Calculated properties

Formula, Space group, Case, Functional, Result
Ca2Mg3Y, "P4/mmm, no. 123", -, GGA-PBEsol, B_0 31 GPa
RbNaPb2As2, P3m1, "(11-20) surface, 6.4 Å film", r²SCAN, IP 3.6 eV